Calculated properties

1. calcium palladium indium germanide (Ca3PdIn3Ge2) (P-62m, no. 189), (10-10) surface plane, film thickness 18.9 Å: r²SCAN+SOC workfunction 3.23 eV
2. tantalum vanadium carbide (Ta2V2C3) (C2/m, no. 12), (0 0 1) surface plane, film thickness 10.0 Å: r2SCAN workfunction 3.80 eV
3. (0 1 0) α-lithium iridate surface (C2/m, no. 12), film thickness 4.2 Å: r2SCAN workfunction 4.35 eV
4. intermetallic Ba5Sr2, thin (11-20)-oriented layer, slab thickness ca. 10 Å, Miller indices {110} in the underlying cubic lattice, K substitution at the outermost Ba positions: r2SCAN workfunction 2.30 eV
5. rubidium potassium platinum oxide (RbKPt2O4) (Amm2, no. 38), (0 1 0) surface plane, film thickness 11.8 Å: r2SCAN workfunction 3.74 eV
6. (10-11) Sn4SbP2 surface (R-3m, no. 166), film thickness 3.5 Å: optB88-vdW workfunction 4.21 eV
7. Zr5RhZn4 (P4/mmm), (110) surface, 9.4 Å film: HISS workfunction 4.17 eV
8. lutetium lanthanum oxide (LuLaO2) (R-3m, no. 166), (11-20) surface plane, film thickness 10.1 Å: SG4 workfunction 2.80 eV